First-principles data

Formula	Space group	Case	Method	Remark	Result
a-InGaZnO (In:Ga:Zn = 3:1:1)	-	O atom (bonded to 1 In, 1 Ga and 1 Zn; 3.38 Å from the defect) at an O vacancy holding one H (charge -1; as H on metal; the missing O was bonded to 2 In and 1 Ga; nearest metals In at 2.0 Å, Ga at 2.2 Å, In at 2.3 Å, In at 3.4 Å and Ga at 3.6 Å)	DFT-r2SCAN	not checked against measurements; a learned potential made the glass; metals trap two of the electrons, and in HSE06 such forms are almost never as stable as charge +1; without the cell's charged background, about 0.2 eV higher per unit of positive charge; with the core hole its sign may differ	initial-state contribution to the O 1s binding energy shift from the average over O atoms in the defect-free film 0.02 eV; initial-state ΔBE(O 1s) vs. the same atom without the defect 0.00 eV
hydroxylated α-Al₂O₃(0001) (15.3 bridging OH/nm²)	-	C atom (in C4H13N2Si; bonded to 3 H and N; one of 4 alike) of the adsorbed product of the step O-H* + SiH(NMe2)3 → O-SiH(NMe2)2* + HNMe2, coverage 0.73 per nm²	r²SCAN ΔSCF on r²SCAN+rVV10 geometries	not checked against measurements; the product may have lower forms	C 1s XPS chemical shift vs. gas-phase SiH[N(CH3)2]3 (C bonded to 3 H and N) -0.89 eV; initial-state shift ΔE_init(C 1s) relative to C bonded to 3 H and N in a free SiH(NMe2)3 molecule -0.08 eV
Ti(CH3)2Cp2 adsorbed on N/Ti-terminated TiN(100)	-	-	rev-vdW-DF2	-	ΔE_ZPE upon adsorption 0.01 eV; sum of net atomic Bader charges over the adsorbate -0.22 e; ΔΦ_ads at an area of 1.34 nm² per adsorbate -0.29 eV; highest harmonic wavenumber of the adsorbate 3163 1/cm
O interstitial near the amorphous Al₂O₃/amorphous In₃GaZn₂O₈ interface	-	2.9 Å into the amorphous Al2O3 from interface 2, bonded to 2 Al + 1 In at charge +2, bonded to 2 Al + 1 Zn at charge -2	DFT-HSE06	one site in one model; a metastable level; includes a wider rearrangement of the stack; not converged with the cell's size; its depth differs with its charge; this method missed its lab check; includes rebonding	configuration-coordinate difference ΔQ between the -1 and -2 charge states 21.5 amu^½ Å
B4 zinc(II) oxide	-	As_O, net spin 1 μB at charge +4 and 0 μB at charge +3	DD-r²SCAN	it has rearranged away from the named sites; one charge is never the lowest (negative U); the same atoms are lower as another defect; an unsure charge correction; such values missed their lab check	emission bandwidth at 0 K for electron capture by a center of charge +4 0.42 eV
Si0.5Ge0.5(100)-(2×1), with one H on each dimer atom	-	C atom (in C4H12NSi; bonded to 3 H and C; one of 2 alike) of the adsorbed product of the step Si-H* + SiH2(NEt2)2 → Si-SiH2(NEt2)* + HNEt2, coverage 0.82 per nm²	r²SCAN on r²SCAN+rVV10 geometries	one random arrangement of the alloy; the product may have lower forms	ground-state QTAIM charge of C -0.01 e; C Bader charge (core-hole state, incl. hole charge) -1.10 e; Bader electrons gained by the adsorbate upon core-hole creation (overestimates the charge transfer) 0.32
amorphous Ga-Zn oxide (Ga:Zn = 1:2)	-	O atom (bonded to 1 Ga and 3 Zn; 2.89 Å from the defect) at an O vacancy (charge 0; the missing O was bonded to 1 Ga and 3 Zn; nearest metals Zn at 1.7 Å, Zn at 1.8 Å, Zn at 1.9 Å, Ga at 3.0 Å and Zn at 3.2 Å)	LAK on r²SCAN geometries	such values missed their lab check; a learned potential made the glass; includes a lasting rearrangement of the glass; the sign means little, as η is near 1	oxygen-17 quadrupolar coupling C_Q 3.17 MHz
the gas-phase insertion CuI + SiCl2 → Cu(SiCl2I)	-	-	ωB97M-V//ωB97X-D3(BJ)	this method missed its lab check on transition metals' reaction enthalpies	enthalpy change from reactants to products at 298 K -113.8 kJ mol⁻¹; reaction Gibbs energy ΔrG at 100 °C and 1 bar -57.4 kJ mol⁻¹; reaction Gibbs energy ΔrG at 200 °C and 1 bar -41.6 kJ mol⁻¹; reaction Gibbs energy ΔrG at 300 °C and 1 bar -26.0 kJ mol⁻¹; reaction Gibbs energy ΔrG at 400 °C and 1 bar -10.4 kJ mol⁻¹
C-substituted InAlP₂ (P-4m2, 12.5% of the Al sublattice, dopant concentration 1.4×10²¹ cm⁻³)	-	ordered alloy, periodic array of neutral dopants, at the undoped r2SCAN lattice, site symmetry m, no spin-orbit coupling	HSE06 on r²SCAN geometries	not checked against measurements; another form is close in energy, and other methods may prefer it; the valence band edge is ill-defined	calculated mean energy of the lowest majority-spin impurity band in the gap above the valence band edge 0.46 eV; calculated bottom of the lowest majority-spin dopant-induced band in the gap, with respect to the VBM 0.30 eV; calculated upper edge of the lowest impurity band for majority spin in the forbidden gap relative to the valence-band top 0.56 eV; occupancy of the lowest majority-spin impurity band in the band gap 100 %; localisation on the C atom of the lowest majority-spin in-gap impurity band 27 %; fraction on the neighbours of C of the lowest majority-spin impurity band in the gap 29 %
Si(111)-2×2 with adatoms plus rest atoms, clean	-	C atom (bonded to 2 H, O and C) of intact adsorbed EtOH, coverage 0.65 per nm²	PBEsol ΔSCF on r²SCAN+rVV10 geometries	not checked against measurements; the real surface's full reconstruction is left out; less sure, as electrons probably drifted into a level that the hole pulls down	C 1s binding energy shift relative to gas-phase C2H5OH (C bonded to 2 H, O and C) 0.02 eV
(SH + H)/Ge(100)-(2×1) with one pair on every dimer and all pairs oriented alike along the row	-	band of the symmetric Si-C stretch of CH3 bonded to Si (one mode per cell) at the reacting site after the step S-H* + SiMe3(NMe2) → S-SiMe3* + HNMe2, 1.3 nm² cell	DFT-PBEsol	the product may have lower forms	ν̃_harm 618 1/cm
amorphous In-Zn oxide (In:Zn = 5:1)	-	O atom (bonded to 4 In; 3.09 Å from the defect) at interstitial H (charge -1; as a hydroxyl; nearest metals In at 2.7 Å, In at 2.7 Å, In at 2.9 Å, In at 3.3 Å and In at 3.3 Å)	DFT-r2SCAN	such values missed their lab check; a learned potential made the glass; metals trap two of the electrons, and in HSE06 such forms are almost never as stable as charge +1; includes a lasting rearrangement of the glass	oxygen-17 quadrupolar coupling C_Q 2.46 MHz; asymmetry parameter η of the electric field gradient tensor 0.53
zinc-blende CdTe	F-43m	In on Cd's site next to P on Te's site, charge 0, atom: P with 1 In at 2.51 Å and 3 Cd at 2.55 Å, part of the defect	HSE06 ΔSCF on r²SCAN geometries	such values missed their lab check, which had only other elements	P 2p BE shift referenced to the phosphorus-on-tellurium defect with charge -1 0.68 eV
Ni	Fm-3m	(3 -1 1) surface, unreconstructed, vicinal to (100)	LDA on rescaled PBEsol geometries	not checked against measurements	specific surface energy 2.96 J/m²
gas-phase protolysis TaH3Cp2 + HCl → TaH3CpCl + CpH	-	-	r²SCAN-D4//ωB97X-D3(BJ)	the same calculation in ωB97M-V missed its lab check on activation energies	enthalpy of activation at 298 K (singlet pathway, from separated reactants) 149.0 kJ mol⁻¹
gas-phase dissociative electron attachment e⁻ + Hf(NMe2)3(OAc) → Hf(NMe2)3 + OAc⁻	-	-	PBE0-D3(BJ)//ωB97X-D3(BJ)	not checked against measurements	0 K thermochemical threshold energy 2.59 eV
transition state of the gas-phase ligand exchange Ni(CH2CHCH2)Cp + SiH(CH3)3 → NiHCp + Si(CH2CHCH2)(CH3)3	-	singlet path	ωB97X-D3(BJ)	-	Si-C distance (forming bond) 2.08 Å; Mayer bond order (MBO) of the Si–C bond being formed 0.61
glassy In₂O₃	-	O atom (bonded to 4 In; 2.90 Å from the defect) at interstitial H (charge +1; as a hydroxyl; nearest metals In at 2.4 Å, In at 2.4 Å, In at 2.5 Å, In at 2.7 Å and In at 3.5 Å)	DFT-r2SCAN	not checked against measurements; a learned potential made the glass; the structure isn't a minimum in HSE06; without the cell's charged background, about 0.2 eV higher per unit of positive charge; with the core hole its sign may differ	initial-state contribution to the O 1s binding energy shift from the average over O atoms in the defect-free film 0.19 eV; initial-state ΔBE(O 1s) vs. the same atom without the defect 0.11 eV
hydroxylated (0001) surface of hexagonal La₂O₃ with 10.0 OH groups per nm²	-	reaction O-H* + AlEt3 → O-AlEt2* + C2H6 (first ligand exchange), 1.20 nm² cell	r²SCAN+rVV10	not checked against measurements	binding energy before reaction (negative if bound) -2.46 eV; energy change on going from the separated reactants to the separated products -3.46 eV; reaction energy for the lowest-energy site found, between separated reactants and separated products -3.55 eV; reaction energy excluding product desorption (separated reactants to adsorbed products) -3.80 eV; desorption energy of the gas-phase product 0.34 eV
a-InGaZnO (In:Ga:Zn = 3:2:1)	-	O atom (bonded to 3 In and 1 Zn; 3.76 Å from the defect) at an O vacancy with one H 2.9 Å away (charge -1; as H on metal; the missing O was bonded to 1 In, 1 Ga and 2 Zn; the metals nearest to the vacant site are Ga at 1.7 Å, In at 1.9 Å, Zn at 2.2 Å, Zn at 2.3 Å and In at 3.6 Å)	HSE06 on r²SCAN geometries	such values missed their lab check; a learned potential made the glass; it may ionize in a larger cell; metals trap two of the electrons, and in HSE06 such forms are almost never as stable as charge +1	oxygen-17 quadrupolar coupling C_Q 2.84 MHz
β-Si₃N₄(0001) with 6.0 NH₂/nm² and 6.0 NH/nm²	-	band of the Si-N stretch of NH2 bonded to Si (mixed with the motion of the slab's own bonds; the lower in wavenumber of 2 such; one mode per cell) at the reacting site after the step Ru(chd)(CO)3 → Ru(chd)(CO)2* + CO (chd = 1,3-cyclohexadiene), 1.5 nm² cell	DFT-PBEsol	not checked against measurements; the product may have lower forms	out-of-plane IR intensity per cell 22 km/mol
reaction Rh(cod)(Cp)* → Rh(cod)* + (Cp)* on Rh(111) precovered with 7.6 O per nm²	-	1.57 nm² cell, cod: 1,5-cyclooctadiene	harmonic transition-state theory on rev-vdW-DF2	this method missed its lab check on clean surfaces' barriers; the layer has a lower arrangement that the search missed; the search may have missed a lower arrangement of the layer; the path may rise further; any barrier to entering the layer is left out; only an estimate, as no saddle converged; may be too fast, as any rise to the separated fragments isn't counted	log10 of the reactive sticking coefficient at 300 °C, neglecting site blocking by the layer -1.4
zinc blende ZnS	F-43m, no. 216	Al_Zn–Al_Zn, in its lowest form at each charge	DFT-r2SCAN	the pair may not be bound; not checked against measurements	minimum eigenvalue of the elastic dipole tensor P(q = +2), electron chemical potential at the VBM (positive for a defect that expands the host) 3.8 eV; elastic dipole tensor, middle principal component, q = +2, EF at VBM, positive if the defect expands the lattice 4.0 eV; largest principal value of the elastic dipole tensor in charge state +2 with the Fermi level at the VBM (positive for lattice expansion) 4.1 eV
a-In-Zn-O (cation ratio In:Zn = 2:1)	-	O atom (neighbours Zn at 2.07 Å (which has 4 O), In at 2.12 Å (5 O), In at 2.14 Å (6 O), In at 2.15 Å (5 O)), defect-free, quenched sample 4, 1 eV broadening, energy scale calibrated to ZnO's measured peak	LAK with a full core hole on r²SCAN geometries	not checked against measurements; a learned potential made the glass	O K-edge absorption cross section at the 1st of 2 peaks 0.82 Mb; σ_peak (O K-edge, 2nd of 2 peaks) 0.84 Mb
a-Ga-Zn-O (cation ratio Ga:Zn = 5:1)	-	Ga atom (bonded to 4 O; 3.43 Å from the defect) at an O vacancy holding two H (charge +2; as one H on metal and a hydroxyl; the missing O was bonded to 3 Ga; nearest metals Ga at 1.8 Å, Ga at 1.8 Å, Ga at 2.5 Å, Ga at 3.3 Å and Ga at 3.4 Å)	HSE06 on r²SCAN geometries	such values missed their lab check; a learned potential made the glass; the sign means little, as η is near 1	C_Q(⁷¹Ga) 17.2 MHz
splitting of Si(CH₃)₂(OH)–OSi(OH)₃ (a cluster mimicking low-k organosilica) at the Si–O bond by HF₂⁻ under aqueous conditions	-	3 further explicit waters, etchant at 1 mol/L, associative path	ωB97M-V/SMD//B3LYP-D4	this method missed its lab check; a lower path may exist; rough, as its top isn't a saddle	in vacuo electronic energy contribution to the free energy of activation at 25 °C -109.5 kJ mol⁻¹; continuum solvation contribution to ΔG‡ at 25 °C 96.1 kJ mol⁻¹; zero-point correction to the Gibbs free energy barrier at 25 °C 22.7 kJ mol⁻¹; thermal enthalpy term ΔH‡_therm of the Gibbs energy of activation at 25 °C -8.5 kJ mol⁻¹; −TΔS contribution to ΔG‡ at 25 °C 73.7 kJ mol⁻¹
amorphous In-Ga-Zn oxide (In:Ga:Zn = 5:1:3)	-	In atom (bonded to 6 O; 3.87 Å from the defect) at interstitial H (charge -1; as H on metal; nearest metals In at 2.0 Å, In at 2.0 Å, Zn at 2.6 Å, Zn at 3.0 Å and Ga at 3.2 Å)	HSE06 on r²SCAN geometries	such values missed their lab check, which had only other elements; a learned potential made the glass; usually not the lowest form at this charge	C_Q (e²qQ/h) of ¹¹⁵In 111 MHz
decomposition of surface-bound (CH₃)₃CNH₂ to surface-bound CH₃C(CH₂)(CH₃)NH₂ and H on Ir(111) with 7.8 coadsorbed CO per nm²	-	1.03 nm² cell	harmonic transition-state theory on RPBE//rev-vdW-DF2	the layer rearranges into a higher form than its reference, and a lower one may exist; may be too fast, as any rise to the separated fragments isn't counted	log10 of the reactive sticking coefficient at 300 °C, neglecting site blocking by the layer -28.9
Mg-doped polar orthorhombic Hf₀.₅Zr₀.₅O₂ (Pca2₁) with Mg on 6.25% of cation sites and charge-compensating vacancies on 3.12% of O sites	-	(001) film at -2% biaxial strain, one quasi-random Hf15Zr15Mg2O62 cell, uniform polarization reversal with oxygen crossing the cation planes, through Pbcm	r²SCAN+rVV10	this method missed its lab check; real films switch at far lower fields	intrinsic coercive field from max. dE/dP along the path, forward switching 23.4 MV/cm; backward intrinsic coercive field (maximum-slope estimate from the switching path) 14.1 MV/cm
the reaction HCl* → Cl* + H* on Si-terminated Mo3Si(110) precovered with 8.9 Cl per nm²	-	1.35 nm² cell	rev-vdW-DF2	not checked against measurements; the layer rearranges into a higher form than its reference, and a lower one may exist	reaction energy for separately adsorbed reactants and products 0.10 eV
cation-codoped polar orthorhombic Hf₀.₅Zr₀.₅O₂ containing Mg (6.25% of cation sites) and Nb (12.5% of cation sites)	-	stress-free, one quasi-random Hf13Zr13Nb4Mg2O64 cell, uniform polarization reversal with oxygen crossing the cation planes, through Pbcm	DFT-PBEsol	the same calculation in r2SCAN+rVV10 missed its lab check; real films switch at far lower fields	intrinsic coercive field from max. dE/dP along the path, forward switching 15.6 MV/cm; backward intrinsic coercive field (maximum-slope estimate from the switching path) 17.1 MV/cm
aqueous-phase hydrolysis of the Si-O linkage by H₃O⁺ in the Si(OSiH₃)F₂-OSiH₃ cluster representing SiO₂	-	no further explicit waters, etchant at 1 mol/L, associative path	ωB97M-V/C-PCM//B3LYP-D4	this method missed its lab check; the change with temperature is unreliable; with so few waters the barrier may be far off	log10 of the pseudo-first-order Eyring rate constant per bond in s⁻¹ at 80 °C and 1 mol/L etchant -1.0; log10 of the pseudo-first-order Eyring rate constant per bond in s⁻¹ at 160 °C and 1 mol/L etchant 0.4